| formula | system | method | remark | result |
|---|---|---|---|---|
| OH-terminated amorphous SiO2 (4.1 OH nm⁻²) | reaction O-H* + Ru(EtCp)(NC4H4) → O-Ru(EtCp)* + pyrrole (Ru(EtCp)(NC4H4) = (ethylcyclopentadienyl)(pyrrolyl)ruthenium) at a full inhibitor layer of (dimethylamino)trimethylsilane (bound by SiMe3(NMe2) + H* → SiC3H9* + C2H7N; 2.8 per nm²), 1.45 nm² surface unit cell, gas-phase pressure of 10 Pa | transition-state theory on HSE06-D3(BJ)//r²SCAN+rVV10 | not checked against measurements; one patch of a glass that a learned potential made; the slab has a lower form; with estimated vibrations | Arrhenius parameter Ea for the rate constant from the adsorbed state at 250 °C 0.82 eV; log10 of the first-order rate constant for reaction of the adsorbed species, in s⁻¹, at 250 °C 4.1; log10 of the reaction probability per impingement at T = 250 °C -12.1 |
| clean Ru(0001) | reaction [C8H17S]* + Ru(EtCp)2 → EtCp* + [C8H17S]Ru(EtCp) (Ru(EtCp)2 = bis(ethylcyclopentadienyl)ruthenium) at a full inhibitor layer of 1-octanethiol (bound by OctSH → C8H17S* + ½ H2; 5.7 per nm²), less one molecule per cell,, surface cell area 1.57 nm² | optB88-vdW//r²SCAN+rVV10 | not checked against measurements; the reference layer relaxed to a lower form | final-state energy with products adsorbed, relative to reactants at infinite separation 1.32 eV; ΔE_rxn (separated reactants → separated products) 3.23 eV |
| OH-terminated amorphous HfO2 (6.7 OH nm⁻²) | reaction C2F3O2* + H2O → CF3COOH + OH* at a full inhibitor layer of CF3COOH (bound by CF3COOH + OH* → C2O2F3* + H2O; 4.2 per nm²), surface cell area 1.19 nm² | optB88-vdW//r²SCAN+rVV10 | r2SCAN+rVV10 missed its lab check on layers' densities and losses; a higher saddle may lie on the way; one patch of a glass that a learned potential made | ΔE‡ (from the adsorbed state) 1.56 eV; apparent activation energy relative to the separated reactants 0.37 eV |
| bare TiN(100) | MoCl5 adsorbed on a full inhibitor layer of benzoic acid (bound by PhCOOH → C7H5O2* + ½ H2; 5.6 per nm²), less one molecule per cell,, 1.78 nm² cell | transition-state theory on r²SCAN+rVV10 | not checked against measurements; each molecule is taken to wait as the bound ion; the adsorbed precursor is ionized, so this holds only at about one per cell; with estimated vibrations | Arrhenius parameter Ea of molecular desorption at 400 °C 1.92 eV; log10(A_des / s⁻¹) for molecular desorption at 400 °C 16.8; 250 °C rate constant for desorption as the intact molecule, as log10(k/s⁻¹) -1.7; 400 °C rate constant for desorption as the intact molecule, as log10(k/s⁻¹) 2.5; 550 °C rate constant for desorption as the intact molecule, as log10(k/s⁻¹) 5.1 |
| W(110)-(2×1)-O (0.5 ML, threefold hollow sites) | bis(ethylcyclopentadienyl)ruthenium adsorbed on a full inhibitor layer of butanethiol (bound by BuSH → C4H9S* + ½ H2; 5.3 per nm²), surface cell area 1.70 nm² | transition-state theory on optB88-vdW//r²SCAN+rVV10 | not checked against measurements; with estimated vibrations | Arrhenius parameter Ea of molecular desorption at 250 °C 0.70 eV; 150 °C rate constant for desorption as the intact molecule, as log10(k/s⁻¹) 9.8; 250 °C rate constant for desorption as the intact molecule, as log10(k/s⁻¹) 11.5; 350 °C rate constant for desorption as the intact molecule, as log10(k/s⁻¹) 12.5 |
| clean Cu(111) | reaction Ru(PhEt)(Et-chd) → C16H21Ru* + H* (by C-H scission; Ru(PhEt)(Et-chd) = (1-ethyl-1,4-cyclohexadiene)(ethylbenzene)ruthenium), 1.48 nm² surface unit cell, gas-phase pressure of 10 Pa | transition-state theory on r²SCAN+rVV10 | this method missed its lab check on sticking probabilities; a lower path may exist; with estimated vibrations | log10(A / s⁻¹) for the reaction from the adsorbed state at 250 °C 12.7; log10 of the first-order rate constant for reaction of the adsorbed species, in s⁻¹, at 250 °C 1.6 |
| amorphous Al2O3 with 7.2 OH per nm² | reaction O-H* + Si3H8 → O-SiH(SiH3)2* + H2, 1.11 nm² cell | ωB97M-V//r²SCAN+rVV10 | r2SCAN+rVV10 missed its lab check on barriers; a higher saddle may lie on the way; an unconfirmed saddle; includes a surface proton's move; one patch of a glass that a learned potential made; other bonds change too; the slab has a lower form | ΔE‡ (from the adsorbed state) 1.39 eV |